Calculated properties

We ran HSEsol+SOC on BaSr3Ni4Si4 [I4mm] and found that its atomic volume is 23.6 Å³/atom.